When a two-dimensional (2D) nanosheet of ordered In0.5Ga0.5S is calculated with optB86b-vdW (remark: doubtful: it includes the strain energy of another functional's geometry), the ΔE_mix vs. isostructural 2D GaS and 2D InS is 12.46 meV atom⁻¹.